Calculated properties

ZrSc2N2 (11-20) in R-3m, t_film = 9.6 Å | DFT-r2SCAN | density of states within about 0.2 eV of the Fermi level: 0.575 states/eV per atom
In5AlAs6 in R3 | PET-OMAD-S (machine-learned potential) | elastic constant C44: 22.04 GPa | Poisson's ratio (Hill average): 0.300 | Vickers hardness (empirical estimate): 3.853 GPa | longitudinal speed of sound in a polycrystal: 4.092 km/s | transverse speed of sound in a polycrystal: 2.188 km/s | elastic Debye temperature: 241.7 K
Al4Ga4TeSe7 in P3m1, neutral gallium vacancy defect (site 1 of 4), relative to the pure elements, supercell of 48 atoms | DFT (LDA) (remark: doubtful: it includes the strain energy of another functional's geometry) | defect formation energy: 1.40 eV
Nb4Na3KO12 in Im-3m | DFT-PBEsol (remark: doubtful) | hole mass (harmonic mean over directions): 1.558 m_e
Al11MgN8As4 in P3m1, long dopant–dopant distance | DFT-r2SCAN | lattice constant a: 6.713 Å | lattice constant c: 17.09 Å | shortest distance between the two Mg atoms: 6.078 Å
Sn4MnTe5 (110) in I4, t_film = 6.9 Å | DFT-PBEsol (remark: not the ground state) | electron affinity: 3.51 eV
AgNiTi4 in P4/mmm | MACE-MPA-0 (machine-learned potential) | elastic constant C44: 78.40 GPa | Poisson's ratio (Hill average): 0.328 | longitudinal speed of sound in a polycrystal: 5.744 km/s | transverse speed of sound in a polycrystal: 2.904 km/s | elastic Debye temperature: 384.6 K
Au3Ag2 in P4/m | DFT-r2SCAN | density of states within about 0.4 eV of the Fermi level: 0.246 states/eV per atom